First-principles data

With r²SCAN+rVV10, we obtain for polar orthorhombic (Pca21) ZrO2 with Sc on 3.12% of the cation sites and Nb on 3.12% of the cation sites (stress-free, one quasi-random Zr30ScNbO64 cell) a volume per cation of 33.77 Å³ and an average polar distortion amplitude per anion, measured from the fluorite positions of 0.287 Å.

With r²SCAN+rVV10//rev-vdW-DF2, we obtain for TaBr adspecies on the Al termination of Al3Ta(110) (remark: the same calculation in rev-vdW-DF2 missed its lab check) a reaction energy of formation from solid tantalum, gaseous HBr and gaseous H2 of -0.33 eV.